First-principles data

Compound, Space group, Case, Method, Cell volume per atom [A^3/atom]
InGaAs2, R3m, -, PET-OMAD-S+D3(BJ) (machine-learned potential), 24.7
Hg2ZnS2Se, P3m1, -2% uniaxial strain along [1-100], DFT (PBE), 25.6